DFT results

Y4In2O9 (space group Cm); LDA (remark: doubtful: it includes the strain energy of another functional's geometry); mixing energy relative to Y2O3 and In2O3 in the C2/m structure 33.64 meV per atom